DFT results

Formula	Space group	Method	Remark	Result
SbNS2Cl6	Immm	HSE06	-	theoretical direct band gap 2.62 eV; theoretical E$_{g}$ (with SOC) 2.60 eV; theoretical smallest direct gap including spin–orbit coupling (SOC) 2.62 eV
anti-Ruddlesden–Popper Ba4As2O	I4/mmm	r2SCAN+rVV10 shifted to the HSE06 gap	-	refractive index at 589 nm (E ⊥ c) 3.14; RI at 589 nm (along c) 3.28
MgHfB4	P6/mmm	r2SCAN	-	average QTAIM atomic volume of Mg 5.0 Å³; average QTAIM atomic volume of Hf 11.3 Å³; average QTAIM atomic volume of B 10.7 Å³
GdNiIn	P$\bar{6}$2m	r2SCAN	-	g(E$_{F}$) 0.61 per eV per atom
CuMgPdO$_{4}$	Imma	r2SCAN+U	-	magnitude of the Mg quadrupole coupling constant 1.36 MHz; highest ν$_{NQR}$(Mg) 0.407 MHz
Er$_{2}$Ni$_{2}$In	P4/mbm	r2SCAN	-	ε$_{2}$^inter(3 eV) 12; ε$_{2}$^inter(5 eV) 6.7
GeAsP	P1	r2SCAN+rVV10	-	hull distance 132 meV/atom; E$_{coh}$ 3.46 eV atom⁻¹; ρ 4.05 g/cm^3
Ti$_{5}$S$_{4}$	I4/m	r2SCAN	-	unscreened plasma energy of the conduction electrons 2.35 eV; lowest bare plasma energy over all polarisations 2.24 eV; lowest plasmon energy 21.24 eV; −Re(ε)/Im(ε) at a wavelength of 633 nm 0.05; solar absorptivity of the opaque material 45 %; fraction of daylight transmitted by a 10-nm-thick film 32 %
ZnMoPoO$_{6}$	P2$_{1}$2$_{1}$2	r2SCAN+rVV10	-	electron band mass 1.50 m0
Y4GeCSb	Cmcm	r2SCAN	-	g(E$_{F}$) 0.54 per eV per atom
Rh$_{2}$NbIn	Fm$\bar{3}$m	r2SCAN	-	theoretical bandgap energy 0.0 eV
Pb$_{4}$Ti$_{3}$TeO$_{13}$	R3m	r2SCAN	-	r2SCAN gap without SOC 1.83 eV
Sr$_{2}$Ru$_{12}$P$_{7}$	P$\bar{6}$	r2SCAN	-	450 nm reflectance 50 %; 550 nm reflectance 52 %; 633 nm reflectance 55 %; 650 nm reflectance 55 %
CaYbHg2Sn2	P3m1	r2SCAN	-	DOS(E$_{F}$) (with SOC) 0.23 per eV per atom
Au3SiBi	Pmn21	r2SCAN	-	n(Bi 6p) per atom summed over filled states 3.0; E$_{F}$-referenced center of mass of the occupied Bi 6p partial DOS -3.42 eV
ScTa4Ru5	P4/mmm	r2SCAN	-	450 nm reflectance 53 %; 550 nm reflectance 49 %; 633 nm reflectance 47 %; 650 nm reflectance 47 %
C$_{5}$H$_{8}$O$_{7}$P$_{2}$S$_{2}$	C2/c	r2SCAN+rVV10 shifted to the HSE06 gap	-	principal index of refraction at λ = 589 nm with vibration direction 34° from c 1.64; refractive index for 589 nm light polarised parallel to the b-axis 1.90; index of refraction at 589 nm along a principal axis tilted 44° from a 1.91
Rh$_{3}$Ir	I4/mmm	r2SCAN	-	ratio of absorption cross-section to particle volume for a small sphere suspended in water at wavelengths of 400 to 700 nm 6.3 μm²/μm³; ratio of absorption cross-section to particle volume for a small sphere suspended in water at wavelengths of 700 to 1350 nm 1.5 μm²/μm³
Ta$_{3}$AlN	Cmcm	r2SCAN	-	n(Ta 5d) per atom summed over filled states 3.9; E$_{F}$-referenced center of mass of the occupied Ta 5d partial DOS -3.04 eV; n(Al 3p) per atom summed over filled states 2.3; E$_{F}$-referenced center of mass of the occupied Al 3p partial DOS -3.48 eV; n(N 2p) per atom summed over filled states 4.0; E$_{F}$-referenced center of mass of the occupied N 2p partial DOS -6.74 eV
Tl$_{2}$CaNiF$_{6}$	Fm$\bar{3}$m	HSE06	-	theoretical direct band gap 5.23 eV; theoretical E$_{g}$ (with SOC) 5.01 eV
CsLi2LaI6	R-3	r2SCAN+rVV10	-	highest ν$_{NQR}$(I) 23.7 MHz
La$_{4}$Sn$_{2}$N	I4/mmm	r2SCAN	-	E$_{form}$ -1.1 eV atom⁻¹
cerium cobalt boride CeCo₄B₄	#137	r2SCAN	-	ε$_{2}$^inter(0.5 eV) 33; ε$_{2}$^inter(0.75 eV) 33; ε$_{2}$^inter(1 eV) 34; ε$_{2}$^inter(1.25 eV) 37; ε$_{2}$^inter(1.5 eV) 37; ε$_{2}$^inter(2 eV) 26
TaNb3Mn8	P1	r2SCAN	-	second-order elastic constant C$_{44}$ 93.1 GPa; second-order elastic constant C$_{55}$ 97.6 GPa; second-order elastic constant C$_{66}$ 103 GPa; second-order elastic constant C$_{14}$ -0.5 GPa; second-order elastic constant C$_{15}$ -0.6 GPa; second-order elastic constant C$_{16}$ -0.1 GPa
CoPtBe$_{2}$	Fm$\bar{3}$m	r2SCAN	-	n(Co 3d) per atom summed over filled states 7.8; E$_{F}$-referenced center of mass of the occupied Co 3d partial DOS -1.78 eV; n(Pt 5d) per atom summed over filled states 8.8; E$_{F}$-referenced center of mass of the occupied Pt 5d partial DOS -4.57 eV
MnNi$_{5}$S	P4/mmm	r2SCAN	-	average Bader charge of Mn 0.72 e; average Bader charge of Ni 0.00 e; average Bader charge of S -0.72 e
Fe$_{4}$Ni	Fmmm	r2SCAN	metallic, and in good metals electrons carry most of the heat	bulk/shear modulus ratio 3.31; longitudinal speed of sound 5.59 km/s; shear sound velocity 2.59 km/s; mean acoustic wave velocity 2.92 km/s; T$_{Debye}$ 385 K; theoretical minimum κ$_{L}$ 1.2 W m⁻¹ K⁻¹
LiLa$_{2}$Rh$_{4}$As$_{3}$	P$\bar{4}$m2	r2SCAN	-	average QTAIM atomic volume of Li 3.2 Å³; average QTAIM atomic volume of La 20.7 Å³; average QTAIM atomic volume of Rh 20.1 Å³; average QTAIM atomic volume of As 18.6 Å³
Na$_{2}$CeGeTe$_{4}$	P2/m	r2SCAN+rVV10	-	n-type DOS effective mass 30 m0; 300 K effective density of conduction-band states N$_{C}$ 4.1e+21 per cm³; energy offset of the second conduction band from the first 0.00 eV; m$_{h}$* 0.81 m0; valence-band density-of-states effective mass 3.7 m0; N$_{v}$ at 300 K 1.8e+20 per cm³
MgAu$_{6}$In	Amm2	r2SCAN	-	EFG V$_{zz}$ (Mg) -0.29 ×10²¹ V/m²; asymmetry parameter η of the Mg EFG tensor 0.00; magnitude of the Mg quadrupole coupling constant 1.38 MHz; highest ν$_{NQR}$(Mg) 0.415 MHz; EFG V$_{zz}$ (In) -0.55 ×10²¹ V/m²; asymmetry parameter η of the In EFG tensor 0.59
CaScNi$_{4}$	F$\bar{4}$3m	r2SCAN	-	L* (CIELAB colour) 82; CIE a* -5; CIE b* 7; metric chroma C*$_{ab}$ 8
C$_{18}$H$_{18}$N$_{2}$S$_{2}$	Cc	r2SCAN+rVV10 shifted to the HSE06 gap	-	E$_{onset}$ (direct absorption, α = 1/μm) 3.97 eV; theoretical absorption onset relative to the band gap 0.22 eV; E$_{onset}$ (direct absorption, α = 10/μm) 4.28 eV; direct absorption coefficient at 589 nm 0.00 per μm; ideal solar conversion efficiency of a 0.5 micron thick PV cell without phonon-assisted absorption 0.1 %